DFT results

formula; system; functional; remark; result
t-phase ZrO2 (P42/nmc) with 3.12% Ca (cation-site basis) and 1.56% compensating O vacancies (O-site basis); clamped to the polar phase's (001) plane at -2% biaxial strain, in its own lowest orientation, one quasi-random Zr31CaO63 cell; PBEsol; not checked against measurements; "shortest axis of the pseudocubic unit cell 4.953 Å; intermediate pseudocubic lattice parameter 5.115 Å; longest pseudocubic axis 5.154 Å"
AlN (wurtzite, V_Al + O_N pair at the 180° DW, wall plane (11-20)); the armchair inversion boundary, charge -2, defect at (0.333, 0.667, 0) and (0.333, 0.667, -0.5) of the non-polar parent's cell, one defect per 107 Å² of wall; r²SCAN on r²SCAN+rVV10 geometries; "not checked against measurements; the defect partly reverses its neighbours; uncorrected for its images' field, which can attract the wall"; "defect–wall interaction energy, with attraction counted as positive 0.249 eV; defect energy offset between the two domains, magnitude 0.841 eV"
reaction Al(N(CH3)2)(iPr-amd)* → Al(N(CH3)2)* + iPr-amd* on Al-terminated θ-CuAl2(001); iPr-amd: N,N'-diisopropylacetamidinate; r²SCAN+rVV10//rev-vdW-DF2; "the same calculation in rev-vdW-DF2 missed its lab check; the surface itself rearranges; only an estimate, as no saddle converged"; activation energy from the adsorbed reactant 1.41 eV
a-SiO2 (4.1 OH/nm²); "reaction O-H* + Ru(dmbd)(CO)3 → O-Ru(CO)3(dmbd·H)* (Ru(dmbd)(CO)3 = tricarbonyl(2,3-dimethylbutadiene)ruthenium) at a full inhibitor layer of (dimethylamino)trimethylsilane (bound by SiMe3(NMe2) + H* → SiC3H9* + C2H7N; 2.8 per nm²), 1.45 nm² cell"; HSE06-D3(BJ)//r²SCAN+rVV10; "not checked against measurements; a higher saddle may lie on the way; one patch of a glass that a learned potential made; the slab has a lower form"; "TS energy relative to separated reactants 3.17 eV; Ea from the adsorbed state 3.78 eV"
3C polytype of SiC (F-43m) in which phosphorus substitutes for 1.56% of the silicon atoms (7.6×10²⁰ dopants per cm³); periodic array of neutral dopants, at the undoped r2SCAN lattice, no spin-orbit coupling; r2SCAN; not checked against measurements; height of the Fermi level above the conduction band bottom in the undoped crystal with the same free-electron density and a uniform neutralising background 0.422 eV
gallium mononitride (GaN); Fe_Ga-V_N associate, charge +1, spin 5/2, about Cs symmetry, nucleus: Ga with 3 N at 1.93 to 1.94 Å, 3.21 Å from the atom with the most spin, mean of 2 alike; r²SCAN on HSE06 geometries; -; "CQ(⁶⁹Ga) 47.3 MHz; atomic spin population (Voronoi partitioning) 0.051 electrons"
a-MoO3 surface (4.1 OH nm⁻²) representing the native oxide of molybdenum; "reaction O-[C6H11]* + MoCl5 → O-MoCl4* + [C6H11]Cl at a full inhibitor layer of 3-hexyne (bound by hexyne + H* → C6H11*; 2.7 per nm²), less one molecule per cell,, 1.46 nm² cell, gas at 10 Pa"; transition-state theory on HSE06-D3(BJ)//r²SCAN+rVV10; "not checked against measurements; from a constrained structure, not a true saddle; one patch of a glass that a learned potential made; with estimated vibrations"; log10(k/s⁻¹) from the adsorbed state at 400 °C 0.4
coordination change from octahedral [HfCl2(OH)3(H2O)]⁻ to trigonal bipyramidal [HfCl2(OH)3]⁻ in aqueous medium (spin multiplicity 1 for both); balanced by liquid water; LC-ωPBE-D3(BJ)/SMD//B3LYP-D4 with no outer waters; not checked against measurements; ΔG°(25 °C) 18.3 kJ/mol